Calculated properties

Sc2NiAs (Amm2), -1% biaxial strain in the (001) plane | PBEsol (remark: without LO-TO splitting) | maximum zone-center phonon frequency (no LO-TO splitting) 275 cm^-1
CsIF (No. 139) | PET-MAD-S 1.6 (machine-learned potential) (remark: without LO-TO splitting) | maximum zone-center phonon frequency (no LO-TO splitting) 258 cm^-1
LaIn2SbTe6 (No. 6) | r²SCAN+rVV10 (remark: without LO-TO splitting) | maximum zone-center phonon frequency (no LO-TO splitting) 194 cm^-1
Si5Sn (No. 119) | PET-MAD-S 1.6 (machine-learned potential) (remark: without LO-TO splitting) | maximum zone-center phonon frequency (no LO-TO splitting) 483 cm^-1
CuGeF6 (No. 2), -0.5% biaxial strain in the (001) plane | PBEsol (remark: without LO-TO splitting) | maximum zone-center phonon frequency (no LO-TO splitting) 638 cm^-1
CuAuIn4 (No. 123) | PET-OMat-S (machine-learned potential) (remark: without LO-TO splitting) | maximum zone-center phonon frequency (no LO-TO splitting) 150 cm^-1
ZrV3C2N2 (No. 47) | PBEsol (remark: without LO-TO splitting) | maximum zone-center phonon frequency (no LO-TO splitting) 740 cm^-1
Rh2In3 (P-3m1), -0.8% uniaxial strain along [0001] | PET-OMat-S (machine-learned potential) (remark: without LO-TO splitting) | maximum zone-center phonon frequency (no LO-TO splitting) 193 cm^-1
In2GaAsSb2 (P-4m2), at 2 GPa | PBEsol (remark: without LO-TO splitting) | maximum zone-center phonon frequency (no LO-TO splitting) 224 cm^-1
Ti3Ag (No. 223), -1% biaxial strain in the (001) plane | EAM (force field) (remark: without LO-TO splitting) | maximum zone-center phonon frequency (no LO-TO splitting) 389 cm^-1
PdAlSn (F-43m) | rev-vdW-DF2 (remark: without LO-TO splitting) | maximum zone-center phonon frequency (no LO-TO splitting) 205 cm^-1
Rb2PbSe2O8 (R-3m) | MACE-MPA-0 (machine-learned potential) (remark: without LO-TO splitting) | maximum zone-center phonon frequency (no LO-TO splitting) 833 cm^-1
Si (silicon) (No. 206), at 8 GPa | GFN1-xTB (tight binding) (remark: without LO-TO splitting) | maximum zone-center phonon frequency (no LO-TO splitting) 476 cm^-1; vs experimental value: Si (diamond, Fd-3m) at ambient pressure: highest zone-centre phonon = 15.56 THz (Raman spectroscopy)
LiBaAs (No. 129) | PBEsol (remark: without LO-TO splitting) | maximum zone-center phonon frequency (no LO-TO splitting) 367 cm^-1
KNa2P (No. 59) | r2SCAN (remark: without LO-TO splitting) | maximum zone-center phonon frequency (no LO-TO splitting) 235 cm^-1
ZrAuCu (No. 187) | PBEsol (remark: without LO-TO splitting) | maximum zone-center phonon frequency (no LO-TO splitting) 209 cm^-1
La3YSc4Sb4 (No. 107), +5.4% shear strain between [001] and [100] | r2SCAN (remark: without LO-TO splitting) | maximum zone-center phonon frequency (no LO-TO splitting) 238 cm^-1
NiAl (Pmmn) | PET-OMAD-S (machine-learned potential) (remark: without LO-TO splitting) | maximum zone-center phonon frequency (no LO-TO splitting) 382 cm^-1
AgCu2VSe4 (No. 111) | r2SCAN (remark: without LO-TO splitting) | maximum zone-center phonon frequency (no LO-TO splitting) 340 cm^-1
Ru2Al3 (No. 139), +1.12% shear strain between [100] and [001] | HSE06 (remark: without LO-TO splitting) | maximum zone-center phonon frequency (no LO-TO splitting) 422 cm^-1
SrLa2Se4 (No. 227) | r2SCAN (remark: without LO-TO splitting) | maximum zone-center phonon frequency (no LO-TO splitting) 183 cm^-1
La2Mn2O3Te2 (I4/mmm), -2.4% biaxial strain in the (100) plane, other dimensions held | r2SCAN (remark: without LO-TO splitting) | maximum zone-center phonon frequency (no LO-TO splitting) 449 cm^-1
Hg3SSe2 (I-4m2), on the lattice of Cd3SSe2 | PBEsol (remark: without LO-TO splitting) | maximum zone-center phonon frequency (no LO-TO splitting) 238 cm^-1
BiSbSSe2 (P3m1) | optPBE-vdW (remark: without LO-TO splitting) | maximum zone-center phonon frequency (no LO-TO splitting) 217 cm^-1